DFT results

Task: estimate the r²SCAN result for Cr2PtN (Pmmn).
Answer: electric field gradient (EFG) V_zz at nitrogen nuclei -1.30 ×10²¹ V/m², asymmetry parameter of the electric field gradient at N 0.35, unsigned quadrupole coupling constant (QCC) of N 0.645 MHz and highest N NQR frequency 0.539 MHz

Task: estimate the r²SCAN with spin–orbit coupling result for Ca2AcPaSb4 (P2/m).
Answer: spin splitting ΔE_VB 0.00 meV, coefficient α of the SOC-induced valence-band spin splitting 0.00 eV Å, SOC-induced conduction-band spin splitting 0.00 meV and spin-splitting parameter α of the conduction band 0.00 eV Å